{"formula": "amorphous InGaZnO4 of low density (5.53 g/cm³)", "case": "In atom (neighbours O at 2.10, 2.11, 2.12, 2.14 and 2.35 Å; nearest metal Zn at 2.99 Å; 4.77 Å from the defect) at an O vacancy (charge +1; the missing O was bonded to 2 In and 1 Ga; nearest metals Ga at 1.8 Å, In at 2.4 Å, In at 3.0 Å, Zn at 3.1 Å and In at 3.4 Å)", "xc": "HSE06 on r2SCAN geometries", "remark": "a learned potential made the glass; it may ionize in a larger cell; this form is never the stable one in HSE06", "spin-up minus spin-down s-electron count in the atomic PAW sphere [electrons]": 0.004, "atomic p spin population (PAW sphere) [electrons]": 0.002, "spin-up minus spin-down d occupation in the atom's PAW sphere [electrons]": 0.000}
{"formula": "nitrogen-on-oxygen substitutional defect in amorphous indium-gallium-zinc oxide (In:Ga:Zn molar ratio of 10:1:1)", "case": "at an O site originally bonded to Ga at 1.87 Å, In at 2.19 Å, In at 2.31 Å, Fermi level at the conduction band minimum, against ½N2 and ½O2", "xc": "r²SCAN", "remark": "a learned potential made the glass; not checked against measurements, and a related check on crystals missed; one site in one model", "defect formation energy, q = +1 [eV]": 5.21}
{"formula": "amorphous In-Ga-Zn oxide (In:Ga:Zn = 1:3:2)", "case": "Ga atom (bonded to 5 O; 2.54 Å from the defect) at an O vacancy holding two H (charge +2; as one H on metal and a hydroxyl; the missing O was bonded to 1 Ga and 3 Zn; nearest metals Ga at 1.7 Å, Zn at 2.1 Å, Zn at 2.2 Å, Zn at 2.7 Å and Ga at 3.0 Å)", "xc": "r²SCAN", "remark": "not checked against measurements; a learned potential made the glass; includes a lasting rearrangement of the glass; without the cell's charged background, about 0.2 eV higher per unit of positive charge; with the core hole its sign may differ", "Ga 1s binding energy shift in the initial-state approximation, relative to the Ga mean in the pristine film [eV]": 0.24, "Ga 1s binding energy shift in the initial-state approximation, relative to the same atom without the defect [eV]": 0.21}
{"formula": "aqueous ligand substitution [MoO3F(H2O)]⁻ + HF → [MoO2F2(OH)]⁻ + H2O", "xc": "DLPNO-CCSD(T)/CBS//B3LYP-D4 plus ωB97M-V/SMD solvation with no outer waters", "remark": "not checked against measurements, and ωB97M-V/SMD's mean absolute error on binding constants is 8.1 log units", "decadic logarithm of Keq at 25 °C": 4.0}
{"formula": "gaseous SiH3Br", "case": "10 Pa in 100 Pa of N2", "xc": "unimolecular rate theory on CCSD(T)//PBE0-D3(BJ)", "remark": "the same calculation in ωB97M-V missed its lab check on main-group rates", "log10(k_tot/s⁻¹) for one-step unimolecular decomposition at 100 °C": -23.4, "log10(k_tot/s⁻¹) for one-step unimolecular decomposition at 200 °C": -15.9, "log10(k_tot/s⁻¹) for one-step unimolecular decomposition at 300 °C": -11.0, "log10(k_tot/s⁻¹) for one-step unimolecular decomposition at 400 °C": -7.6, "temperature for a total one-step unimolecular decomposition rate of 0.01 s⁻¹ [°C]": 680}
{"formula": "gaseous ReO3Me", "case": "name: methyltrioxorhenium", "xc": "PBE0-D3(BJ)//ωB97X-D3(BJ)", "remark": "not checked against measurements", "ionization energy (adiabatic, cation rearranged) [eV]": 10.26, "vertical electron affinity [eV]": 1.01, "adiabatic EA [eV]": 1.33, "VDE (anion) [eV]": 1.85}
{"formula": "[SnCl2(OH)4]2- in aqueous media", "case": "octahedral, singlet", "xc": "B3LYP-D4/C-PCM with 12 explicit outer waters", "average Sn–Cl bond length [angstrom]": 2.553, "mean Sn–OH bond distance [angstrom]": 2.071, "no. of H-bonds donated to outer H₂O": 4, "total number of HBs accepted from the outer solvating waters": 9}
{"formula": "silicon (Si)", "case": "S_Si defect, charge +2, atom: S with 4 Si at 2.43 Å, part of the defect", "xc": "r2SCAN ΔSCF", "remark": "such values missed their lab check, which had only other elements; one k-point can split like atoms by about 0.3 eV", "initial-state component of the S 2p XPS chemical shift, referenced to sulfur substituting for silicon in the 0 charge state [eV]": 1.31}
{"formula": "gas-phase dissociation AlMe(NMe2)2⁺ → Al(NMe2)2⁺ + CH3", "xc": "ωB97M-V//ωB97X-D3(BJ)", "remark": "not checked against measurements", "D(0 K) [eV]": 2.35}
{"formula": "β-Ga2O3(001) slab in vacuum (6 cation layers, bulk space group C2/m)", "case": "indexed on a 12.2 × 3.0 × 5.8 Å cell, 2×1 cell, with 1 H2O taken up on each face per 37 Å² cell", "xc": "r2SCAN on r2SCAN+rVV10 geometries", "remark": "the same calculation in r2SCAN+rVV10 missed its lab check", "γ_surf (mean of both faces, relative to the crystal and free H2O at 0 K) [J m-2]": 0.62, "ΔE_ads per H2O vs. the bare slab (exothermic if negative) [eV]": -2.301}
{"formula": "monoclinic HfO2", "sg": "P21/c", "case": "C on O's site next to interstitial H, in its lowest form at each charge", "xc": "HSE", "remark": "not checked against measurements", "(+3/+1) thermodynamic transition level above the valence band edge [eV]": 2.56, "rate of change with pressure of ET − EV for the (+3/+1) level [meV/GPa]": -12, "pressure coefficient of the energy separation from the (+3/+1) level up to the CBM [meV/GPa]": 12}
{"formula": "sinoite (disilicon dinitride oxide)", "case": "Mn_i defect", "xc": "r2SCAN with HSE06 band edges", "remark": "a lower state may be missing; an unsure finite-size correction; such peaks were too low in GaN", "vertical emission energy for radiative hole capture by the +1 state [eV]": 2.60}
{"formula": "PtAl", "sg": "P213", "case": "Pt_i defect", "xc": "r2SCAN + defect scattering theory", "remark": "not checked against measurements; only the initial slope, as a whole at.% may add far less; may not be converged with the cell's size; spin-orbit coupling would change it", "residual resistivity per atomic percent in the dilute limit [μΩ cm per at.%]": 71.2}
{"formula": "Ru(cyclo[C(CHCH3)CHCHCHCH])(EtCp) adsorbed on Ru(10-11)", "xc": "optB88-vdW//rev-vdW-DF2", "remark": "the same calculation in rev-vdW-DF2 missed its lab check", "ΔEf (vs. Ru(s), CH4(g), H2(g)) [eV]": 10.35}
{"formula": "fluorine-on-oxygen substitutional defect in amorphous indium-gallium-zinc oxide (In:Ga:Zn molar ratio of 2:1:1)", "case": "at an O site originally bonded to Ga at 1.83 Å, Ga at 1.88 Å, In at 2.12 Å, Fermi level at the conduction band minimum, against ½F2 and ½O2", "xc": "HSE06 (relaxed in HSE06)", "remark": "a learned potential made the glass; not checked against measurements; one site in one model", "defect formation energy, q = +1 [eV]": -0.36, "defect formation energy, q = -1 [eV]": 1.26}
{"formula": "gas-phase ion-pair formation e⁻ + BCl(OMe) → BCl⁻ + OCH3⁺ (rearranged) + e⁻", "xc": "B2GP-PLYP-D3(BJ)//ωB97X-D3(BJ)", "remark": "not checked against measurements", "Eth (thermochemical, 0 K) [eV]": 11.49}
{"formula": "copper dialuminide (CuAl2)", "sg": "I4/mcm", "case": "Sb_Cu defect", "xc": "LAK + defect scattering theory", "remark": "not checked against measurements", "orientationally averaged specific residual resistivity (dilute limit) [μΩ cm per at.%]": 4.55}
{"formula": "the Σ21 (541)[-111] symmetric tilt grain boundary in bcc Ta", "xc": "r²SCAN", "remark": "not checked against measurements; may depend on the cell's size", "work of separation relative to the crystal's relaxed free surfaces [J m-2]": 4.32}
{"formula": "surface reaction Al(N(CH3)2)3(ads) + RhF6(ads) → Al(N(CH3)2)3F(ads) + RhF5(ads) on Al/Rh-terminated RhAl(110)", "xc": "harmonic transition-state theory on RPBE//rev-vdW-DF2", "remark": "the path may rise further; only an estimate, as no saddle converged; further bonds break past the saddle", "log₁₀(k_−1/s⁻¹), reverse step, per site with θ = 1 for each reacting adsorbate, T = 300 °C": -13.2}
{"formula": "the gas-phase ligand exchange Nb(N(CH3)2)5 + AlH3 → NbH(N(CH3)2)4 + AlH2(N(CH3)2)", "xc": "r2SCAN-D4//ωB97X-D3(BJ)", "remark": "not checked against measurements", "ΔHr(T = 298 K) [kJ/mol]": -35.4}
{"formula": "α-quartz silica", "sg": "P3221", "case": "nearest-neighbor N_O–Cu_i pair, in its lowest form at each charge", "xc": "DD-r2SCAN", "remark": "not checked against measurements", "lowest principal value of the force dipole tensor at defect charge q = 0 (positive when it dilates the crystal) [eV]": 1.6, "intermediate principal elastic dipole component, charge 0 (sign convention: positive = expansive) [eV]": 4.3, "largest eigenvalue of the defect force-dipole tensor at charge 0 (positive when the defect expands the lattice) [eV]": 5.7}
{"formula": "gas-phase reaction Se(hmds)2 → Se(hmds) + hmds", "case": "hmds: bis(trimethylsilyl)amido", "xc": "ωB97M(2)//PBE0-D3(BJ)", "remark": "not checked against measurements", "DH_298 (bond dissociation enthalpy) [kJ/mol]": 242.8}
{"formula": "Cu2O(100) with 5.6 bridging OH/nm² (model of native copper oxide)", "case": "reaction Hf(NMe2)4 → Hf(NMe2)3* + NMe2* (Hf(NMe2)4 = tetrakis(dimethylamido)hafnium) at a full inhibitor layer of bis(dimethylamino)dimethylsilane (bound by SiMe2(NMe2)2 + H* → SiC4H12N* + C2H7N; 1.4 per nm²), 1.43 nm² cell, gas at 10 Pa", "xc": "transition-state theory on r2SCAN+rVV10", "remark": "not checked against measurements; from a constrained structure, not a true saddle; with estimated vibrations", "log10 of the pre-exponential factor for the reaction from the adsorbed state in s⁻¹ at 250 °C": 9.9, "base-10 logarithm of the unimolecular rate constant from the adsorbed state in s⁻¹ at 250 °C": -11.3}
{"formula": "Rh", "sg": "Fm-3m", "case": "jump of one host Rh atom into a neighboring Rh vacancy, 2.69 Å jump with fractional vector 0, 0.5, 0.5", "xc": "RPBE + a wind-force scattering model", "remark": "the same calculation in r2SCAN missed its lab check; the calculated sign isn't robust; its sign is often wrong in transition metals", "electron-wind parameter K = ρZ_wind for I ∥ jump vector, counted negative when the wind drives the atom along the electron flow [uOhm cm]": -11}